interstitial hydrogen near the interface between Al$_{2}$O$_{3}$ and Si(001), 0.2 Å into the amorphous Al2O3 from interface 1, the upper (001) face of Si against Al2O3, bonded to 1 O at charge +1, bonded to 1 Si at charge -1 / HISS (remark: one site in one model; a metastable level in HSE06; its rebonding leaves an atom further out short of a bond; the same calculation in HSE06 missed its lab check) / thermodynamic charge-state transition energy (0/-1) from the top of the silicon valence band 0.77 eV
interstitial oxygen near the interface between Si$_{4}$O$_{5}$N$_{2}$ and Si(001), site in a-Si$_{4}$O$_{5}$N$_{2}$ at 0.1 Å from interface no. 1, coordinated by 2 Si in the 0 state and by 2 Si in the -2 state / TASK (remark: one site in one model; one charge is only metastable; its rebonding leaves an atom further out short of a bond; the same calculation in HSE06 missed its lab check) / thermodynamic charge-state transition energy (0/-1) from the top of the silicon valence band 4.03 eV / thermodynamic charge-state transition energy (0/-2) from the top of the silicon valence band 2.27 eV
interstitial H near the interface of HfO2 on Si(001), 0.8 Å into the amorphous HfO2 from interface 2, the lower (001) face of Si against HfO2, bonded to 1 O at charge +1, bonded to 2 Hf at charge -1 / DFT-r2SCAN (remark: one site in one model; its depth differs with its charge; the same calculation in HSE06 missed its lab check) / thermodynamic charge-state transition energy (+1/-1) from the top of the silicon valence band 0.59 eV
an O vacancy near the interface of HfO2/SiO2 on Si(110), 1.9 Å into the amorphous SiO2 from interface 1, the upper (110) face of Si against SiO2, at a site bonded to 2 Si / HISS (remark: one site in one model; the defect moves or rebonds away from this site; not converged with the cell's size; the same calculation in HSE06 missed its lab check) / thermodynamic charge-state transition energy (+2/0) from the top of the silicon valence band 0.02 eV
single Si vacancy in the near-interface region of SiO$_{2}$ on (111)-oriented Si, 1.9 Å on the Si side of interface 1, site bonded to 4 Si atoms / DFT-r2SCAN (remark: one site in one model; one charge is only metastable; a nearby site is lower; a lower state of another sort isn't counted; the carrier is trapped on other atoms nearby; the same calculation in HSE06 missed its lab check) / thermodynamic charge-state transition energy (0/-2) from the top of the silicon valence band 0.79 eV / thermodynamic charge-state transition energy (-1/-2) from the top of the silicon valence band 0.77 eV
an O vacancy near the interface of ZrO2/SiO2 on Si(001), 4.7 Å into the amorphous ZrO2 from interface 3, the second interface of SiO2 with ZrO2, at a site bonded to 3 Zr / HISS (remark: one site in one model; one charge is only metastable; the defect moves or rebonds away from this site; a lower structure may be missing; the same calculation in HSE06 missed its lab check) / thermodynamic charge-state transition energy (+2/+1) from the top of the silicon valence band 2.49 eV
an O vacancy with added 2 H near the interface of Hf0.5Zr0.5O2/SiO2 on Si(001), 0.1 Å into the amorphous Hf0.5Zr0.5O2 from interface 2, the first interface of SiO2 with Hf0.5Zr0.5O2 / TASK (remark: one site in one model; a metastable level in HSE06; includes a wider rearrangement of the stack; its depth differs with its charge; the same calculation in HSE06 missed its lab check) / thermodynamic charge-state transition energy (+2/+1) from the top of the silicon valence band 0.95 eV
an O vacancy near the interface of Si2N2O on Si(001), 1.9 Å into the amorphous Si2N2O from interface 1, at a site bonded to 2 Si / HISS (remark: one site in one model; one charge is only metastable; the same calculation in HSE06 missed its lab check) / thermodynamic charge-state transition energy (+2/0) from the top of the silicon valence band -0.62 eV / thermodynamic charge-state transition energy (+1/0) from the top of the silicon valence band -1.91 eV